Task: estimate the hybrid DFT (HSE06) result for a (001) film of Ba2CuP2O8 (about 13 Å thick, with Se for the outermost O).
Answer: E_vac − E_VBM 6.46 eV

Q: What does HSE12s give for Fe_Zn⁰ in Ta4FeZn (P4/mcc) (24 atoms/cell)?
A: The electronic DOS in a window of about ±0.4 eV centered on the Fermi energy is 0.753 states/eV per atom.

Task: estimate the DFT-PBEsol result for a sheet of Ta2WMo2S10.
Answer: work function 5.84 eV

Task: estimate the WC result for Fe5Si(11-20) surface (P-3m1) (film thickness 7.9 Å).
Answer: magnetization M 1.81 μB/atom

Task: estimate the PBEsol+D3(BJ) result for the (11-20) surface of Cd2HgS3 (P3m1) (6.2 Å film).
Answer: E_vac − E_VBM 5.56 eV

Task: estimate the PET-MAD-S 1.6 (machine-learned potential) result for MgTiZn2(110) surface (Fm-3m) (film thickness 11.1 Å).
Answer: surface energy γ 1.24 J m⁻²

Q: What does HISS give for NbW3Mo8 (Cmmm)?
A: The electronic DOS in a window of about ±0.4 eV centered on the Fermi energy is 0.372 states/eV per atom.

Task: estimate the hybrid DFT (HSE06) result for the (010) face of strontium tellurate (SrTeO4) (P2/c) (film thickness 12.1 Å).
Answer: electron affinity 2.70 eV

Task: estimate the DFT-PBEsol result for the (110) surface of TiCoAgAl (P4mm) (16.1 Å film).
Answer: surface energy γ 1.62 J m⁻²

Q: What does HSE12s give for Ir4Pt5(110) surface (I4/mmm) (film thickness 11.7 Å)?
A: The work function is 5.80 eV.

Task: estimate the mBEEF result for the (100) surface of Mg2Si (P4/nmm) (8.3 Å film) (remark: doubtful: it includes the strain energy of another functional's geometry).
Answer: surface energy γ 0.71 J m⁻²

Task: estimate the optB88-vdW result for PdNiGe (P4/nmm).
Answer: electronic DOS in a window of about ±0.4 eV centered on the Fermi energy 0.230 states/eV per atom